Calculated properties

LaAu₄Ga₄ [P4₂/nmc, no. 137]; r2SCAN; nearest neighbours (Au–Ga) 2.58 Å; nearest neighbours (La–Au) 3.31 Å
WPd5Au4 [P4/mmm]; r2SCAN; mean Bader basin volume (W) 14.2 Å³; mean Bader basin volume (Pd) 15.2 Å³; mean Bader basin volume (Au) 17.3 Å³
Mg₆Zn₂In [Immm, no. 71]; r2SCAN; volume 20.8 Å³ per atom
TiCu [P4mm, no. 99]; r2SCAN; magnetic moment 0.00 μB per atom